Simulation summary

| Compound | Space group | Theory | net magnetic moment μ [μB per atom] |
|---|---|---|---|
| Ca2ScPt5B2 | P4/mbm | r2SCAN meta-GGA | 0.0 |